First-principles data

W on a Ni site at the Σ5 (310)[001] symmetric tilt grain boundary of CaF2-type NiSi$_2$, one impurity atom per 0.92 nm²
functional: DFT-PBEsol
remark: not checked against measurements; the solute relaxes over 1 Å off that site
energy change on moving the solute from a substitutional site in bulk NiSi$_2$ to the most stable segregation site: -0.88 eV